- PtNiGeSi in Pm, +1.2% (001) biaxial strain: AM05 DOS near EF (about ±0.2 eV) 0.351 states/eV per atom